rutile (100) TiO2/SiO2 SL, 1 and 1 cation planes in turn, stress-free, space group Cmmm, the ideal rutile cell's axes by PBEsol on r2SCAN+rVV10 geometries (remark: not checked against measurements) -> mean Born effective charge of Ti along a 4.50 e, mean Born effective charge of Ti along b 4.50 e, mean Born effective charge of Ti along c 7.55 e, mean Born effective charge of Si along a 5.09 e, mean Born effective charge of Si along b 5.09 e, mean Born effective charge of Si along c 4.19 e
Nd-substituted rutile TiO2 (12-f.u. supercell, 2 Nd_Ti, 1 oxygen vacancy), lowest-energy configuration found, relaxed to zero stress, space group P1, parent rutile axes with a ≤ b by PBEsol on r2SCAN+rVV10 geometries (remark: not checked against measurements; the rutile cell is partly reconstructed; the rutile cell can't hold a distortion that may lower it) -> mean Born effective charge of Ti along a 5.41 e, mean Born effective charge of Ti along b 5.79 e, mean Born effective charge of Ti along c 5.68 e, mean Born effective charge of Nd along a 4.36 e, mean Born effective charge of Nd along b 4.00 e, mean Born effective charge of Nd along c 4.89 e
rutile TiO2, (100) film strained 50% of the way to the lattice of IrO2, space group Pnn2, the ideal rutile cell's axes by PBEsol on r2SCAN+rVV10 geometries (remark: not checked against measurements; functionals give different space groups) -> mean Born effective charge of Ti along a 6.38 e, mean Born effective charge of Ti along b 6.34 e, mean Born effective charge of Ti along c 7.09 e, mean Born effective charge of O along a -3.19 e, mean Born effective charge of O along b -3.17 e, mean Born effective charge of O along c -3.55 e
rutile TiO2 with 2 Sn for Ti in 8 formula units, one quasi-random cell, stress-free, space group P1, the ideal rutile cell's axes a ≤ b by PBEsol on r2SCAN+rVV10 geometries (remark: not checked against measurements) -> mean Born effective charge of Ti along a 5.97 e, mean Born effective charge of Ti along b 5.96 e, mean Born effective charge of Ti along c 7.11 e, mean Born effective charge of Sn along a 4.52 e, mean Born effective charge of Sn along b 4.52 e, mean Born effective charge of Sn along c 5.29 e
Ga-substituted rutile TiO2 (16-f.u. supercell, 2 Ga_Ti, 1 oxygen vacancy), most stable configuration found, cell and ions fully relaxed, Cm symmetry, ideal rutile axes (a ≤ b) by PBEsol on r2SCAN+rVV10 geometries (remark: not checked against measurements) -> mean Born effective charge of Ti along a 5.65 e, mean Born effective charge of Ti along b 5.65 e, mean Born effective charge of Ti along c 7.23 e, mean Born effective charge of Ga along a 4.11 e, mean Born effective charge of Ga along b 4.11 e, mean Born effective charge of Ga along c 3.47 e
perovskite SrTiO3 with 3 Ba for Sr in 8 formula units, one quasi-random cell, stress-free, space group Cm, pseudocubic axes a ≤ b ≤ c by PBEsol on r2SCAN+rVV10 geometries (remark: not checked against measurements) -> mean Born effective charge of Ti along a 6.84 e, mean Born effective charge of Ti along b 6.81 e, mean Born effective charge of Ti along c 6.81 e, mean Born effective charge of O along a -3.16 e, mean Born effective charge of O along b -3.15 e, mean Born effective charge of O along c -3.15 e
anatase-phase TiO2 with 2 In substituted for Ti and 1 O atom removed in a cell of 24 formula units, Pmm2 symmetry, lowest in energy of the configurations tested, relaxed at zero stress, axes as in ideal anatase (a ≤ b) by PBEsol on r2SCAN+rVV10 geometries (remark: not checked against measurements) -> mean Born effective charge of Ti along a 6.41 e, mean Born effective charge of Ti along b 6.11 e, mean Born effective charge of Ti along c 5.54 e, mean Born effective charge of In along a 3.86 e, mean Born effective charge of In along b 3.29 e, mean Born effective charge of In along c 4.02 e
rutile TiO2, (100) layer lattice-matched to WO2 by in-plane strain, C2 symmetry, axes labeled as in ideal rutile by PBEsol on r2SCAN+rVV10 geometries (remark: not checked against measurements; one mode may be slightly unstable) -> mean Born effective charge of Ti along a 5.29 e, mean Born effective charge of Ti along b 5.86 e, mean Born effective charge of Ti along c 7.56 e, mean Born effective charge of O along a -2.64 e, mean Born effective charge of O along b -2.93 e, mean Born effective charge of O along c -3.78 e
Sc-substituted rutile TiO2 (8-f.u. supercell, 2 Sc_Ti, 1 oxygen vacancy), epitaxial (110) film at 0% biaxial strain, lowest in energy of the configurations tested, Imm2, referred to ideal rutile axes, a ≤ b by PBEsol on r2SCAN+rVV10 geometries (remark: not checked against measurements; for one orientation of the dopants) -> mean Born effective charge of Ti along a 5.36 e, mean Born effective charge of Ti along b 5.36 e, mean Born effective charge of Ti along c 6.15 e, mean Born effective charge of Sc along a 4.18 e, mean Born effective charge of Sc along b 4.18 e, mean Born effective charge of Sc along c 4.96 e
Ga/Ta co-substituted anatase TiO2 with 2 Ga and 2 Ta on the Ti sublattice per 8 f.u., most stable configuration found, cell and ions fully relaxed, C2/m symmetry, ideal anatase axes (a ≤ b) by PBEsol on r2SCAN+rVV10 geometries (remark: not checked against measurements) -> mean Born effective charge of Ti along a 6.60 e, mean Born effective charge of Ti along b 6.39 e, mean Born effective charge of Ti along c 4.97 e, mean Born effective charge of Ga along a 3.80 e, mean Born effective charge of Ga along b 3.98 e, mean Born effective charge of Ga along c 3.98 e
perovskite SrTiO3 with 1 Sr replaced by La and 1 Ti by Al in a supercell of 4 formula units, lowest-energy ordering found, film strained +2% biaxially in the (110) plane, symmetry P1, pseudocubic axes chosen so that a ≤ b by PBEsol on r2SCAN+rVV10 geometries (remark: not checked against measurements; for one orientation of the dopants) -> mean Born effective charge of Ti along a 6.35 e, mean Born effective charge of Ti along b 6.49 e, mean Born effective charge of Ti along c 6.35 e, mean Born effective charge of Al along a 3.97 e, mean Born effective charge of Al along b 3.88 e, mean Born effective charge of Al along c 3.99 e
Ge-doped rutile TiO2 (1 Ge replacing Ti in 8 formula units), (101) layer lattice-matched to SnO2 by in-plane strain, P1 symmetry, axes labeled as in ideal rutile by PBEsol on r2SCAN+rVV10 geometries (remark: not checked against measurements) -> mean Born effective charge of Ti along a 5.13 e, mean Born effective charge of Ti along b 5.17 e, mean Born effective charge of Ti along c 7.02 e, mean Born effective charge of Ge along a 4.73 e, mean Born effective charge of Ge along b 4.73 e, mean Born effective charge of Ge along c 5.45 e